First-principles data

I<sub>2</sub>Pb<sub>3</sub>S<sub>2</sub> (space group C2/m) was studied in optB86b-vdW, where its net spin moment equals 0.0 μB/atom.

TaPd5 (space group Cmmm) was studied in r²SCAN, where its formation energy from the elements equals -0.4 eV per atom.

Within r²SCAN, HfLaO<sub>6</sub>Sb (space group P312) is found to have a crystal density of 6.84 g/cm³, an energy relative to competing phases of 38 meV atom⁻¹ and a cohesive energy (E<sub>coh</sub>) of 6.27 eV per atom.

FePaSc<sub>2</sub> (space group Pnma) was studied in r²SCAN, where its intermediate-to-maximum principal plasma frequency ratio equals 0.96, its solar absorptance of a flat surface equals 43 %, its luminous transmittance in daylight (200 nm film) equals 0.00 %, its plasmonic quality factor −ε<sub>1</sub>/ε<sub>2</sub> at 555 nm equals 0.00, its reflectance (555 nm) equals 52 % and its reflectance contrast between polarisations at 555 nm equals 4 points.

Within r²SCAN, L21 AlCo<sub>2</sub>Nb is found to have a formation energy from the elements of -0.5 eV per atom.

Within r²SCAN, Co<sub>5</sub>Fe<sub>2</sub>Ge (space group Pbam) is found to have a formation energy from the elements of -0.1 eV per atom.

rock-salt NbC (space group Fm-3m) was studied in r²SCAN, where its crystal density equals 7.74 g/cm³, its energy relative to competing phases equals 7 meV atom⁻¹, its cohesive energy (E<sub>coh</sub>) equals 7.66 eV per atom and its density of states at the Fermi energy equals 0.35 per eV per atom. As measured, it has a density of 7.84 g/cm³ (fcc, from lattice parameter) and a cohesive energy of 8.31 eV per atom (NaCl type).

Within r²SCAN, Mg<sub>2</sub>S<sub>4</sub>Sn (space group Pnma) is found to have a r2SCAN-BTE phonon thermal conductivity at room temperature, maximised over all directions of 3.45 W/mK.